fluorinated monoclinic HfO2(-111), with 18.3 F per nm², after adding 6.1 HF per nm², one impact of a neutral 50 eV Ar atom, incident along the normal, on a line that passes 1.12 Å from H 2.2 Å below the top and 0.58 Å from O 2.9 Å below the top, slab at 0 K by r2SCAN molecular dynamics (remark: the total energy wasn't well conserved; one trajectory, not a mean) → max. recoil energy (target O atoms) 22.93 eV, max. recoil energy (target Hf atoms) 4.77 eV, max. recoil energy (target F atoms) 3.75 eV, max. recoil energy (target H atoms) 3.01 eV